DFT results

Task: estimate the r2SCAN meta-GGA result for BaTeSe (Imm2).
Answer: unit-cell edge length a 4.468 Å, lattice parameter b 5.518 Å and unit-cell parameter c 17.56 Å

Q: What does r2SCAN+D3(BJ) give for monoclinic HfPt4S4Se6 (C2/m)?
A: The unit-cell edge length a is 21.68 Å, the lattice parameter b is 3.658 Å, the unit-cell parameter c is 8.411 Å, the ρ is 8.134 g/cm^3, the mean NN distance is 2.476 Å and the lattice angle β of the conventional cell is 107.2 deg.

Task: estimate the r2SCAN meta-GGA result for rhombohedral Pt2PdNi4 (R3m).
Answer: unit-cell edge length a 2.668 Å and unit-cell parameter c 44.28 Å

Task: estimate the r2SCAN meta-GGA result for Ag substituting for Cu in Nb4CuSi (P4/mcc) (1 in 8).
Answer: unit-cell edge length a 6.232 Å, unit-cell parameter c 5.034 Å, mean distance between the dopant and its 10 nearest neighbours 2.705 Å and atomic volume change ΔΩ/Ω_0 0.831 %

Task: estimate the r2SCAN meta-GGA result for tetragonal CuO (P42/mmc).
Answer: unit-cell edge length a 2.894 Å and unit-cell parameter c 5.126 Å

Q: What does HSE06 hybrid DFT give for B(Al) (next to 2 As and 2 Sb) in orthorhombic GaAl4As4Sb (F222) (substitution level 1/12)?
A: The unit-cell edge length a is 4.042 Å, the unit-cell parameter c is 28.55 Å, the mean distance between the dopant and its 4 nearest neighbours is 2.231 Å and the atomic volume change ΔΩ/Ω_0 is -3.125 %.

Task: estimate the r2SCAN+D3(BJ) result for S(Cl) in monoclinic ZrCl2I2 (P2/c) (substitution level 1/12).
Answer: unit-cell edge length a 6.392 Å, lattice parameter b 8.977 Å, unit-cell parameter c 6.258 Å, mean distance between the dopant and its 2 nearest neighbours 2.418 Å and atomic volume change ΔΩ/Ω_0 0.083 %

Q: What does DFT (PBEsol) give for La(Ce) in C15 CePt2 (x_La = 25%)?
A: The unit-cell edge length a is 7.680 Å, the mean distance between the dopant and its 16 nearest neighbours is 3.231 Å and the atomic volume change ΔΩ/Ω_0 is 1.001 %.

Q: What does r2SCAN meta-GGA give for Ni(Si) in wurtzite-stannite MgCu2SiS4 (substitution level 1/4)?
A: The unit-cell edge length a is 7.530 Å, the lattice parameter b is 6.418 Å, the unit-cell parameter c is 6.182 Å, the mean distance between the dopant and its 4 nearest neighbours is 2.202 Å and the atomic volume change ΔΩ/Ω_0 is 0.210 %.

Q: What does r2SCAN+D3(BJ) give for monoclinic TaSn2PtSe8 (Pm)?
A: The unit-cell edge length a is 8.842 Å, the lattice parameter b is 3.705 Å, the unit-cell parameter c is 9.113 Å, the ρ is 6.949 g/cm^3, the mean NN distance is 2.584 Å and the lattice angle β of the conventional cell is 94.74 deg.

Task: estimate the r2SCAN meta-GGA result for B substituting for C (next to 2 Nb and 4 Zr) in Zr3NbC4 (Cmmm) (6.25% B).
Answer: unit-cell edge length a 6.598 Å, lattice parameter b 9.306 Å, unit-cell parameter c 3.292 Å, mean distance between the dopant and its 6 nearest neighbours 2.355 Å and atomic volume change ΔΩ/Ω_0 0.646 %

Task: estimate the r2SCAN meta-GGA result for monoclinic LaAsP (P21/c).
Answer: unit-cell edge length a 4.172 Å, lattice parameter b 6.859 Å, unit-cell parameter c 10.58 Å, ρ 5.592 g/cm^3, mean NN distance 2.564 Å and lattice angle β of the conventional cell 106.2 deg